Computed values

Nb3Ru5B2 [P4/mbm] by r²SCAN => computed band gap E_g 0.00 eV
PbZnNiO4 [Imma, orthorhombic] by HSE => computed band gap E_g 1.51 eV
PaGeS4 [I4_1/amd, tetragonal] by HSE => computed band gap E_g 0.00 eV
Ag5ClF4 [I4/m, tetragonal] by HSE => computed band gap E_g 1.54 eV